Computed values

Task: estimate the PBEsol result for the band of the wag of NH2 bonded to Mo (one mode per cell) at the reacting site after the step O-MoOCl3* + NH3 → O-MoOCl2(NH2)* + HCl (earlier: MoOCl4 binds at O-H and loses Cl as HCl) on α-cristobalite SiO2(101) slab bearing 4.9 single silanols (≡Si-OH) per square nanometer of surface (in-plane cell area of 1.6 nm²) (remark: not checked against measurements; the product may have lower forms; rough, from few k-points).
Answer: infrared intensity (per cell, summed over both in-plane directions) 100 km/mol

Task: estimate the rev-vdW-DF2 result for the band of the antisymmetric stretch of H bonded to Ru and Si (one mode per cell) at the reacting site after the step Si-H* + Ru(EtCp)(dmpd) → Si-Ru(EtCp)* + Hdmpd (dmpd = 2,4-dimethylpentadienyl) on Si(100)-(2×1):H with one H bonded to each Si of every dimer (in-plane cell area of 1.2 nm²) (remark: not checked against measurements; the product may have lower forms).
Answer: infrared intensity (per cell, field normal to the surface) 1.9 km/mol